{"compound": "CH2N* → HCN* + H* on Ru(0001)", "method": "non-spin-polarized r2SCAN+rVV10//rev-vdW-DF2 in VASP", "remark": "the same calculation in rev-vdW-DF2 missed its lab check; these minima needn't be the lowest", "forward barrier from the local minimum just before the transition state [eV]": 0.669, "reverse barrier from the local minimum just after the transition state [eV]": 0.715}
{"compound": "thermal-mode ALD of MoSi2, step 1 MoF5, step 2 SiH3CH3, on the Si-terminated tetragonal MoSi2(112) growth surface", "system": "doses: 10 Pa for 2 s then 100 Pa for 10 s, with 5 s purges", "method": "a mean-field microkinetic model on r2SCAN+rVV10//rev-vdW-DF2 (worse than guessing on published processes)", "remark": "this model missed its lab check; growth from the precursor alone may be false; saturation is unsure, as dense layers rebuild the surface; unlimited, CVD-like growth from an endless supply of gas, off the film's composition; the outcome rests on a by-product's vapour pressure, which is very unsure", "net Mo growth per cycle (200 °C) [atoms/nm²]": 11, "net Si growth per cycle (200 °C) [atoms/nm²]": 0.00}
{"compound": "a-SiO2 (4.1 OH/nm²)", "system": "(2,4-dimethylpentadienyl)(ethylcyclopentadienyl)ruthenium adsorbed on a full inhibitor layer of trimethoxy(propyl)silane (bound by Si(nPr)(OMe)3 + H* → SiC5H13O2* + CH4O; 2.8 per nm²), 1.45 nm² supercell, gas pressure 10 Pa", "method": "transition-state theory on optB88-vdW//r2SCAN+rVV10", "remark": "not checked against measurements; one patch of a glass that a learned potential made; the slab has a lower form; with estimated vibrations", "log10 of the equilibrium fractional coverage by the intact molecule, ignoring reactions (250 °C)": -7.4}
{"compound": "amorphous InGaZnO_x (In/Ga/Zn molar ratio 1/1/4)", "system": "Zn atom (neighbours O at 1.90, 1.93 and 2.01 Å; nearest metal Zn at 2.75 Å; 1.76 Å from the defect) at an O vacancy (charge +1; the missing O was bonded to 1 In and 2 Zn; nearest metals Zn at 1.8 Å, In at 1.9 Å, Zn at 1.9 Å, Zn at 2.9 Å and In at 3.0 Å)", "method": "HSE06 on r2SCAN geometries", "remark": "a learned potential made the glass; this form is never the stable one in HSE06", "net s spin on the atom (in its PAW sphere) [electrons]": 0.022, "net p spin on the atom (in its PAW sphere) [electrons]": 0.040, "net d spin on the atom (in its PAW sphere) [electrons]": 0.010}